Compound  Space group  System  Functional  Remark  Highest stable defect charge state [e]  Minimum stable charge state [e]
ScAl7N8  Cm  Mg on Sc's site, an ordered alloy  DD-RSH-CAM  a lower state may be missing; a further charge may be stable; this method missed its lab check  1  -1